Simulation summary

crystal & system & functional & remark & result \\
\hline
InGaZnO$_{4}$ in a low-density amorphous state at 4.75 g/cm³ & Ga atom (bonded to 4 O; 3.70 Å from the defect) at interstitial H (charge -1; as a hydroxyl; nearest metals Zn at 2.5 Å, Zn at 2.5 Å, Zn at 3.2 Å, Ga at 3.6 Å and In at 3.6 Å) & HSE06 on r²SCAN geometries & such values missed their lab check; a learned potential made the glass; metals trap two of the electrons, and in HSE06 such forms are almost never as stable as charge +1 & ⁷¹Ga QCC (C_Q) -25.0 MHz \\
amorphous Ga2O3 & Ga atom (bonded to 5 O; to 4 O without the defect; 3.75 Å from the defect) at interstitial H (charge +1; as a hydroxyl; nearest metals Ga at 2.4 Å, Ga at 2.5 Å, Ga at 2.5 Å, Ga at 2.7 Å and Ga at 2.8 Å) & HSE06 on r²SCAN geometries & such values missed their lab check; a learned potential made the glass & ⁷¹Ga QCC (C_Q) 12.7 MHz \\
amorphous In-Ga-Zn-O (In:Ga:Zn = 2:1:2) & Ga atom (bonded to 4 O; 2.90 Å from the defect) at interstitial H (charge +1; as a hydroxyl; nearest metals In at 2.5 Å, Zn at 2.7 Å, In at 2.8 Å, Ga at 2.9 Å and In at 3.1 Å) & LAK on r²SCAN geometries & such values missed their lab check; a learned potential made the glass & ⁷¹Ga QCC (C_Q) -15.0 MHz \\
amorphous In-Ga-Zn-O (In:Ga:Zn = 3:1:2) & Ga atom (bonded to 4 O; 2.89 Å from the defect) at an O vacancy (charge +2; the missing O was bonded to 1 In, 1 Ga and 2 Zn; nearest metals Zn at 2.3 Å, In at 2.7 Å, Zn at 2.7 Å, Ga at 2.9 Å and Ga at 3.3 Å) & HSE06 on r²SCAN geometries & such values missed their lab check; a learned potential made the glass & ⁷¹Ga QCC (C_Q) 19.8 MHz \\
amorphous In-Ga-Zn oxide (In:Ga:Zn = 1:4:1) & Ga atom (bonded to 4 O at 1.83 to 1.87 Å) (the 2nd highest in coupling of 4 such), defect-free, quenched sample 1 & HSE06 on r²SCAN geometries & such values missed their lab check; a learned potential made the glass & ⁷¹Ga QCC (C_Q) 8.6 MHz \\
amorphous In-Ga-Zn-O (In:Ga:Zn = 5:1:6) & Ga atom (bonded to 4 O; 2.74 Å from the defect) at interstitial H (charge -1; as a hydroxyl; nearest metals Zn at 2.3 Å, Zn at 2.3 Å, Zn at 2.5 Å, In at 2.6 Å and Ga at 2.7 Å) & LAK on r²SCAN geometries & such values missed their lab check; a learned potential made the glass; it may ionize in a larger cell; metals trap two of the electrons, and in HSE06 such forms are almost never as stable as charge +1; includes a lasting rearrangement of the glass & ⁷¹Ga QCC (C_Q) -9.4 MHz \\
In-Ga-O in the amorphous phase (In:Ga at. ratio 3:1) & Ga atom (bonded to 4 O at 1.83 to 1.88 Å) (the lower in coupling of 2 such), non-defective cell, melt-quench realization 2 & LAK on r²SCAN geometries & such values missed their lab check; a learned potential made the glass & ⁷¹Ga QCC (C_Q) 6.3 MHz \\
Ga-Zn-O in the amorphous phase (Ga:Zn at. ratio 5:1) & Ga atom (bonded to 5 O; 3.42 Å from the defect) at an O vacancy holding one H (charge -1; as H on metal; the missing O was bonded to 3 Ga; nearest metals Ga at 1.5 Å, Ga at 1.7 Å, Ga at 2.1 Å, Ga at 3.2 Å and Ga at 3.4 Å) & r²SCAN & such values missed their lab check; a learned potential made the glass; metals trap two of the electrons, and in HSE06 such forms are almost never as stable as charge +1 & ⁷¹Ga QCC (C_Q) 12.0 MHz; quadrupolar asymmetry 0.41 \\
In-Ga-O in the amorphous phase (In:Ga at. ratio 1:5) & Ga atom (bonded to 4 O; 2.43 Å from the defect) at interstitial H (charge +1; as a hydroxyl; nearest metals Ga at 2.4 Å, Ga at 2.6 Å, In at 2.7 Å, Ga at 2.9 Å and Ga at 3.6 Å) & LAK on r²SCAN geometries & such values missed their lab check; a learned potential made the glass & ⁷¹Ga QCC (C_Q) -21.6 MHz \\
amorphous In-Ga-Zn-O (In:Ga:Zn = 1:2:1) & Ga atom (bonded to 4 O; to 5 O without the defect; 2.62 Å from the defect) at an O vacancy holding one H (charge -1; as H on metal; the missing O was bonded to 3 Ga; nearest metals In at 1.6 Å, Zn at 1.7 Å, In at 2.6 Å, Ga at 2.7 Å and Zn at 3.9 Å) & LAK on r²SCAN geometries & such values missed their lab check; a learned potential made the glass; metals trap two of the electrons, and in HSE06 such forms are almost never as stable as charge +1 & ⁷¹Ga QCC (C_Q) -13.7 MHz \\
amorphous In-Ga-Zn-O (In:Ga:Zn = 1:1:2) & Ga atom (bonded to 4 O; 3.71 Å from the defect) at an O vacancy holding one H (charge -1; as H on metal; the missing O was bonded to 1 In, 1 Ga and 2 Zn; nearest metals Zn at 2.1 Å, In at 2.3 Å, Zn at 2.3 Å, Ga at 2.5 Å and Ga at 3.4 Å) & r²SCAN & such values missed their lab check; a learned potential made the glass; metals trap two of the electrons, and in HSE06 such forms are almost never as stable as charge +1; includes a lasting rearrangement of the glass & ⁷¹Ga QCC (C_Q) 8.3 MHz; quadrupolar asymmetry 0.68 \\
amorphous In-Ga-Zn-O (In:Ga:Zn = 2:2:1) & Ga atom (bonded to 4 O at 1.80 to 1.88 Å), non-defective cell, melt-quench realization 7 & r²SCAN & such values missed their lab check; a learned potential made the glass & ⁷¹Ga QCC (C_Q) -17.8 MHz; quadrupolar asymmetry 0.60 \\
In-Ga-O in the amorphous phase (In:Ga at. ratio 1:1) & Ga atom (bonded to 6 O; 3.29 Å from the defect) at an O vacancy (charge 0; the missing O was bonded to 1 In and 2 Ga; nearest metals Ga at 1.6 Å, In at 1.6 Å, Ga at 2.7 Å, Ga at 3.0 Å and In at 3.2 Å) & HSE06 on r²SCAN geometries & such values missed their lab check; a learned potential made the glass & ⁷¹Ga QCC (C_Q) -11.7 MHz \\
Ga-Zn-O in the amorphous phase (Ga:Zn at. ratio 1:1) & Ga atom (bonded to 4 O; 3.88 Å from the defect) at interstitial H (charge -1; as H on metal; nearest metals Zn at 1.7 Å, Zn at 1.9 Å, Zn at 2.3 Å, Zn at 2.8 Å and Zn at 3.0 Å) & r²SCAN & such values missed their lab check; a learned potential made the glass; usually not the lowest form at this charge; includes a lasting rearrangement of the glass & ⁷¹Ga QCC (C_Q) -19.1 MHz; quadrupolar asymmetry 0.85 \\
amorphous In-Ga oxide (In:Ga = 1:2) & Ga atom (bonded to 4 O; 3.34 Å from the defect) at interstitial H (charge +1; as a hydroxyl; nearest metals Ga at 2.5 Å, Ga at 2.5 Å, Ga at 2.7 Å, Ga at 3.3 Å and Ga at 3.5 Å) & LAK on r²SCAN geometries & such values missed their lab check; a learned potential made the glass & ⁷¹Ga QCC (C_Q) 29.1 MHz \\
amorphous In-Ga-Zn oxide (In:Ga:Zn = 2:1:1) & Ga atom (bonded to 4 O; 3.90 Å from the defect) at an O vacancy holding one H (charge -1; as H on metal; the missing O was bonded to 1 In, 1 Ga and 1 Zn; nearest metals Zn at 1.9 Å, In at 2.2 Å, Ga at 2.4 Å, Ga at 3.0 Å and Ga at 3.4 Å) & HSE06 on r²SCAN geometries & such values missed their lab check; a learned potential made the glass; metals trap two of the electrons, and in HSE06 such forms are almost never as stable as charge +1; includes a lasting rearrangement of the glass & ⁷¹Ga QCC (C_Q) 22.8 MHz \\